Calculated properties

With DFT-LDA, we obtain for Ga2NP [Amm2, orthorhombic] a density of states within about 0.2 eV of the Fermi level of 0.024 states/eV per atom.

Calculations on intermetallic Hf3Al [Pm-3n, cubic] (cell parameters taken from Nb3Al) with DFT (PBEsol) yield a density of states within about 0.2 eV of the Fermi level of 0.994 states/eV per atom, a shear modulus (Hill average) of 78.89 GPa, a Young's modulus (Hill average) of 208.5 GPa, an elastic constant C11 of 347.9 GPa, an elastic constant C12 of 117.5 GPa and an elastic constant C44 of 61.00 GPa.

Calculations on Hf5IrGa2 [I4/mmm] with DFT-LDA yield a density of states within about 0.2 eV of the Fermi level of 0.803 states/eV per atom.

With HSEsol, we obtain for intermetallic ZrMn4In [F-43m, cubic] (tetrahedral spin order) a density of states within about 0.2 eV of the Fermi level of 0.502 states/eV per atom and a largest spin moment on one atom of 3.087 μB.

Calculations on germanium monoselenide [P6_3/mmc, hexagonal] with OFR2 yield a density of states within about 0.2 eV of the Fermi level of 0.207 states/eV per atom and a mean Fermi velocity of 4.604 10⁵ m/s.

Calculations on CoTi2Te4 [C2/m] with DFT (r2SCAN) yield a density of states within about 0.2 eV of the Fermi level of 0.744 states/eV per atom, a shear modulus (Hill average) of 44.32 GPa, a Young's modulus (Hill average) of 109.8 GPa, a Poisson's ratio (Hill average) of 0.239, a longitudinal speed of sound in a polycrystal of 4.287 km/s and a transverse speed of sound in a polycrystal of 2.510 km/s.

With DFT (PBEsol), we obtain for intermetallic MoFe2Pt3 [P4/mmm, tetragonal] (-1.6% (001) biaxial strain) a density of states within about 0.2 eV of the Fermi level of 0.704 states/eV per atom, a spin polarisation near the Fermi level of -8.09 %, a largest spin moment on one atom of 2.827 μB and a mean in-plane stress, positive in tension of -6.994 GPa.

With DFT-LDA, we obtain for PdGaSn [R3m] a density of states within about 0.2 eV of the Fermi level of 0.406 states/eV per atom and a mean Fermi velocity of 7.475 10⁵ m/s.

Calculations on HfAlS2 (hafnium aluminum sulfide) [R-3m, rhombohedral] (cell parameters taken from HfInS2) with WC yield a density of states within about 0.2 eV of the Fermi level of 0.431 states/eV per atom and a mean Fermi velocity of 5.670 10⁵ m/s.

Calculations on intermetallic Mg3LaZr2 [P4/mmm, tetragonal] with WC yield a density of states within about 0.2 eV of the Fermi level of 1.195 states/eV per atom.

With AM05, we obtain for NiAu3In [I4mm] (-2% biaxial strain in the (100) plane) a density of states within about 0.2 eV of the Fermi level of 0.558 states/eV per atom.

With DFT-LDA, we obtain for intermetallic MgZrCd [P4/nmm, tetragonal] a density of states within about 0.2 eV of the Fermi level of 0.565 states/eV per atom.

With TM, we obtain for MnFeS2 [P-4m2] (remark: doubtful) a density of states within about 0.2 eV of the Fermi level of 0.422 states/eV per atom, a mean Fermi velocity of 1.042 10⁵ m/s, a spin polarisation near the Fermi level of 50.99 % and a largest spin moment on one atom of 2.971 μB.

Calculations on SmHfSi [I4/mmm] with DFT (PBEsol) yield a density of states within about 0.2 eV of the Fermi level of 3.714 states/eV per atom, a spin polarisation near the Fermi level of 81.66 % and a largest spin moment on one atom of 5.506 μB.

Calculations on CeIrAl4Ga2 [P4/mmm] (+6.75% shear strain between [110] and [001]) with DFT (r2SCAN) yield a density of states within about 0.2 eV of the Fermi level of 0.720 states/eV per atom, an energy relative to the unstrained cell of 17.96 meV/atom and a shear stress of 4.646 GPa.

In experiments on CoPt (phase not stated), the Young's modulus is 196.13 GPa (tempered after quenching, partly ordered). Calculations on intermetallic CoPt [P4/nmm, tetragonal] with DFT (r2SCAN) yield a density of states within about 0.2 eV of the Fermi level of 0.873 states/eV per atom, a mean Fermi velocity of 4.057 10⁵ m/s, a spin polarisation near the Fermi level of -65.26 %, a shear modulus (Hill average) of 91.64 GPa, a Young's modulus (Hill average) of 243.8 GPa and an elastic constant C11 of 388.6 GPa.